Calculated properties

Compound; Symmetry; System; Theory; Result; lab value
Ta2PtSn3; No. 51; -; PBEsol; "ρ 12.63 g/cm³; D(E_F) 0.46 per eV per atom"; -
Co2TiSi; No. 62; -; r2SCAN; "ρ 6.59 g/cm³; formation energy ΔE_cp relative to the most competing phases 232 meV atom⁻¹; crystal binding energy relative to isolated atoms 5.15 eV atom⁻¹; D(E_F) 0.80 per eV per atom"; -
La12CoNiSb10Te2; Pmm2; -; r2SCAN; "ρ 6.36 g/cm³; formation energy ΔE_cp relative to the most competing phases 71 meV atom⁻¹; crystal binding energy relative to isolated atoms 4.75 eV atom⁻¹; D(E_F) 0.31 per eV per atom"; -
V2Mn3Al; P-3m1; -; LDA; "ρ 7.20 g/cm³; D(E_F) 0.94 per eV per atom"; -
MnGeO2(BO3); P-1; -; r2SCAN+U; "ρ 4.94 g/cm³; formation energy ΔE_cp relative to the most competing phases 24 meV atom⁻¹"; -
W2FeSn; No. 139; -; r2SCAN; "ρ 13.25 g/cm³; formation energy ΔE_cp relative to the most competing phases 295 meV atom⁻¹; crystal binding energy relative to isolated atoms 5.67 eV atom⁻¹; D(E_F) 0.33 per eV per atom"; -
kesterite Cu2ZnSiS4; -; -; r2SCAN; "ρ 4.04 g/cm³; formation energy ΔE_cp relative to the most competing phases -18 meV atom⁻¹; crystal binding energy relative to isolated atoms 3.90 eV atom⁻¹"; Cu2ZnSiS4 (orthorhombic, Pmn21): density 3.94 g/cm³
Mn6ZnGeN2; No. 59; -; r2SCAN; "ρ 6.64 g/cm³; formation energy ΔE_cp relative to the most competing phases 23 meV atom⁻¹; crystal binding energy relative to isolated atoms 3.79 eV atom⁻¹; D(E_F) 0.37 per eV per atom"; -
TiCo5Bi; P3; -; r2SCAN; "ρ 9.32 g/cm³; formation energy ΔE_cp relative to the most competing phases 57 meV atom⁻¹; crystal binding energy relative to isolated atoms 4.43 eV atom⁻¹; D(E_F) 0.43 per eV per atom"; -
La3ZrS5; No. 12; NSP calculation; r2SCAN+rVV10; "ρ 5.22 g/cm³; crystal binding energy relative to isolated atoms 6.10 eV atom⁻¹; D(E_F) 0.31 per eV per atom"; -
Cu3MoO3; No. 65; -; r2SCAN; "ρ 6.27 g/cm³; formation energy ΔE_cp relative to the most competing phases 42 meV atom⁻¹; crystal binding energy relative to isolated atoms 4.84 eV atom⁻¹; D(E_F) 0.19 per eV per atom"; -
Hf2NbFe; No. 164; NSP calculation; r2SCAN; "ρ 11.88 g/cm³; crystal binding energy relative to isolated atoms 5.86 eV atom⁻¹; D(E_F) 1.147 per eV per atom"; -